- Na2HPO4 in P21/c: GW (G0W0@r2SCAN) calculated smallest direct gap 8.81 eV, Z(VBM) 0.82, quasiparticle residue at the bottom of the conduction band 0.88
- Ba3Sr2Mg in Cmmm: r²SCAN cell volume per atom 55 Å³ per atom
- ThBaLi₂Br₈ in P2/m: r2SCAN+rVV10 formation energy per atom -1.9 eV per atom
- KC2O4N5·2H2O in P1: r2SCAN + SOC spin-orbit-induced spin splitting in the valence band 0.00 meV, conduction band spin-splitting energy 1 meV
- OsLa₆NaI₁₂ in R3̄: r2SCAN+rVV10 average Bader volume of Na 10.0 Å^3, average Bader volume of La 23.9 Å^3, average Bader volume of Os 38.0 Å^3, average Bader volume of I 52.1 Å^3
- ZrGeTeSe3 in Cmc21: r2SCAN+rVV10 absolute value of eQV_zz/h at the germanium nucleus 57.8 MHz, highest pure quadrupole resonance frequency of germanium 9.59 MHz, electric field gradient Vzz at Te -28.9 ×10²¹ V/m², asymmetry parameter η of the Te EFG tensor 0.44
- CuIr₉V₂ in P4/mmm: r²SCAN Fermi-level DOS projected onto V 3d orbitals (per eV per V atom) 0.51, Fermi-level DOS projected onto Ir 5d orbitals (per eV per Ir atom) 0.65, Fermi-level DOS projected onto Cu 3d orbitals (per eV per Cu atom) 0.30
- Al₂Rh₂CoCrTi₂ in P4̄m2: r²SCAN cell volume per atom 14 Å³ per atom
- FrAlO2 in Fd-3m: r²SCAN dNN(Al–O) 1.77 Å, dNN(Fr–O) 3.40 Å
- InCaSr₂O in P4/mmm: r2SCAN+rVV10 R(450 nm) 37 %, R(550 nm) 35 %, R(633 nm) 33 %, R(650 nm) 32 %
- InTi₂ in Cmcm: r2SCAN + SOC magnetic anisotropy energy density 0.13 MJ/m³, magnetocrystalline anisotropy energy 0.022 meV per magnetic atom
- C₆H₁₄Cl₆N₂Pt in R3̄m: r2SCAN+rVV10 effective mass of electrons 7.30 m_0
- GaCd₂LiS₄ in I4̄2m: r²SCAN dNN(Ga–S) 2.29 Å, dNN(Li–S) 2.47 Å, dNN(Cd–S) 2.53 Å
- Y2H4S in R-3m: r²SCAN formation energy per atom -1.2 eV per atom
- CdPbAg₂F₆ in P2₁/c: r²SCAN Ag 4d orbital occupancy per atom 9.9, barycentre of the filled part of the Ag 4d band referenced to the valence band edge Ev -0.83 eV, Pb 6s orbital occupancy per atom 1.9, barycentre of the filled part of the Pb 6s band referenced to the valence band edge Ev -5.08 eV, Pb 6p orbital occupancy per atom 0.7, barycentre of the filled part of the Pb 6p band referenced to the valence band edge Ev -3.98 eV
- CaNi2O4 in Pnma: r2SCAN+U Ni 3d orbital occupancy per atom 8.1, barycentre of the filled part of the Ni 3d band referenced to the Fermi energy -3.62 eV, O 2p orbital occupancy per atom 5.1, barycentre of the filled part of the O 2p band referenced to the Fermi energy -3.39 eV